O-covered Cu(111) at a coverage of 1.5 O atoms/nm², starting from the clean surface, removal of one surface atom as Cu(g), surface unit cell of 0.66 nm² by rev-vdW-DF2//r²SCAN+rVV10 (remark: not checked against measurements; an upper bound) -> removal energy at the easiest site found, with any ligands taken from the surface 4.65 eV
Si(111), with one H on each top Si atom, after replacing 7.8 H per nm² by Cl, removal of one surface atom as SiCl4(g), 1.15 nm² cell by HSE06//r²SCAN+rVV10 (remark: not checked against measurements; an upper bound) -> removal energy at the easiest site found, with any ligands taken from the surface 5.98 eV
Si$_{0.5}$Ge$_{0.5}$(100)-(2×1), with one H on each dimer atom, after adsorbing 2.4 HF per nm², removal of one surface atom as GeH2(g), surface unit cell of 1.23 nm² by r²SCAN+rVV10 (remark: not checked against measurements; a rebuilt layer, which a real surface needn't reach; an upper bound; one random arrangement of the alloy) -> removal energy at the easiest site found, with any ligands taken from the surface 3.21 eV
initially bare amorphous InGaZnO$_{4}$ slab with 0.9 O/nm² removed and 2 Cl added in place of each, removal of one surface atom as ZnCl2(g), surface unit cell of 1.16 nm² by RPBE//r²SCAN+rVV10 (remark: not checked against measurements; an upper bound; one patch of a glass that a learned potential made) -> removal energy at the easiest site found, with any ligands taken from the surface 2.78 eV
I-covered Al(110) at a coverage of 13.3 I atoms/nm², starting from the clean surface, removal of one surface atom as AlI(g), surface unit cell of 0.90 nm² by rev-vdW-DF2//r²SCAN+rVV10 (remark: not checked against measurements; a rebuilt layer, which a real surface needn't reach; an upper bound) -> removal energy at the easiest site found, with any ligands taken from the surface 0.93 eV
initially clean AlN(10$\bar{1}$0) with 3.2 adsorbed HBr molecules per nm², removal of one surface atom as NH3(g), surface unit cell of 0.93 nm² by RPBE//r²SCAN+rVV10 (remark: not checked against measurements; an upper bound) -> removal energy at the easiest site found, with any ligands taken from the surface 4.77 eV